Computed values

a-Al2O3 slab with 7.2 surface OH per nm², WF6 adsorbed on a full inhibitor layer of (dimethylamino)trimethylsilane (bound by SiMe3(NMe2) + H* → SiC3H9* + C2H7N; 2.7 per nm²), lateral cell area: 1.11 nm² | transition-state theory on r²SCAN+rVV10 (remark: not checked against measurements; one patch of a glass that a learned potential made; the slab has a lower form; with estimated vibrations) | Arrhenius E_des for intact molecular desorption at 400 °C: 0.31 eV | log10 of the desorption prefactor of the molecularly adsorbed species in s⁻¹ at 400 °C: 15.5 | lg(k_des/s⁻¹), molecular desorption, T = 250 °C: 12.4 | lg(k_des/s⁻¹), molecular desorption, T = 400 °C: 13.1
clean (100) surface of TiN, reaction RuCpEt(CO)2 → Ru(C5H5)Et(CO)* + CO* (RuCpEt(CO)2 = dicarbonyl(cyclopentadienyl)(ethyl)ruthenium) at a full inhibitor layer of acetylacetone (enol) (bound by Hacac → C5H7O2* + ½ H2; 3.4 per nm²), less one molecule per cell,, lateral cell area: 1.78 nm² | r²SCAN+rVV10 (remark: an unconfirmed saddle) | Bader net atomic charge of the reacting Ti at the saddle point: 1.86 e | Bader net atomic charge of the reacting Ru at the saddle point: 0.83 e | Bader net atomic charge of the reacting C at the saddle point: 0.82 e
clean (0001) surface of ruthenium, reaction Ru(EtCp)2 → C14H17Ru* + H* (by C-H scission; Ru(EtCp)2 = bis(ethylcyclopentadienyl)ruthenium) at a full inhibitor layer of chlorotrimethylsilane (bound by SiMe3Cl → SiC3H8Cl* + ½ H2; 2.5 per nm²), less one molecule per cell,, lateral cell area: 1.57 nm² | r²SCAN+rVV10 (remark: not checked against measurements; the inhibitors move aside, over an unknown barrier) | transition-state level, with the zero of energy at the separated reactants: -0.19 eV | ΔE‡ (from the adsorbed state): 0.30 eV | ETS(inhibited) − ETS(uninhibited), each at its best site: 2.11 eV | ΔEr for forming the adsorbed products from the non-interacting reactants: -0.86 eV
clean (111) surface of copper, reaction Ru(EtCp)2 → C14H17Ru* + H* (by C-H scission; Ru(EtCp)2 = bis(ethylcyclopentadienyl)ruthenium) at a full inhibitor layer of butanoic acid (bound by nPrCOOH → C4H7O2* + ½ H2; 6.1 per nm²), less one molecule per cell,, lateral cell area: 1.48 nm² | rev-vdW-DF2//r²SCAN+rVV10 (remark: not checked against measurements; the inhibitors move aside, over an unknown barrier) | ΔEr for forming the adsorbed products from the non-interacting reactants: 1.66 eV